r²SCAN+U gives NiFe2SiO6 (space group P2/c, monoclinic) a ρ_calc of 4.68 g/cm^3 and an energy relative to competing phases of 53 meV/atom.
r²SCAN+rVV10 gives Zr2O4(CO2) (space group P-1, triclinic) an atomic volume of 12.5 Å³/atom.
DFT-r2SCAN gives Na4CuHgO3 (space group P4/mmm, tetragonal) a heat of formation of -1.08 eV/atom.
r²SCAN+U+rVV10 gives TiSO4 (space group P1, triclinic) a net spin moment of 0.00 μB per atom.
r²SCAN+U gives Cu2MnTiO6 (space group P21/m, monoclinic) a computed energy gap of 0.51 eV.
r²SCAN+U+rVV10 predicts that V2OCl4 (space group C2/m) has a net spin moment of 0.00 μB per atom.
DFT-r2SCAN predicts that GdCoGe (space group P4/nmm) has a largest local moment of 7.08 μ_B, a μ0M of 0.00 T, a magnitude of the spin polarization at the Fermi level of 0.00 % and a min(E_non-FM) − EFM of -7 meV per magnetic atom.
DFT-r2SCAN gives Sr3PtN2S2 (space group P4/mmm, tetragonal) an atomic volume of 21.9 Å³/atom.
r²SCAN+rVV10 gives PdOsS3 (space group P21/c, monoclinic) a net spin moment of 0.00 μB per atom.
r²SCAN+rVV10 gives PmBr3 (space group R-3) (remark: 4f levels left out) a computed energy gap of 4.11 eV.
DFT-r2SCAN gives xenotime-type scandium(III) phosphate(1 0 0) a surface energy σ of 0.75 J m-2.
r²SCAN+rVV10 gives Pt2GaSe5F (space group C2/m, monoclinic) a heat of formation of -0.81 eV/atom.
r²SCAN+U gives Cu2CoScO5 (space group Pc) a heat of formation of -1.75 eV/atom.
DFT-r2SCAN predicts that BaGa2GeTe5 (space group P-1) has a ρ_calc of 5.07 g/cm^3, an energy relative to competing phases of 26 meV/atom, a cohesive energy of 3.28 eV/atom and an electronic density of states at the Fermi level N(EF) of 0.01 per eV per atom.
DFT-r2SCAN gives LiLa3HfTiO9(-1 1 3) (space group P1, triclinic) a surface energy σ of 1.23 J m-2.
DFT-r2SCAN gives Ti11SnN11 (space group P4/mmm, tetragonal) a shear modulus of 105 GPa and a Young's modulus of elasticity of 270 GPa.